DFT results

ZnMn2O3 in P-4m2 | HSE06 | magnetic moment: 0.0 μB/atom
Mg$_{5}$Mn$_{2}$O$_{7}$ in I4/mmm, tetragonal | r2SCAN | magnetic moment: 0.0 μB/atom